PET-OMAD-S (machine-learned potential) gives cubic diamond (carbon) an energy difference ΔE with respect to the C2/m phase of -223.9 meV/atom.

HSE06 hybrid DFT gives cobalt monogermanide [F-43m] (remark: doubtful: it includes the strain energy of another functional's geometry) an energy difference ΔE with respect to the C2/m phase of 826.1 meV/atom.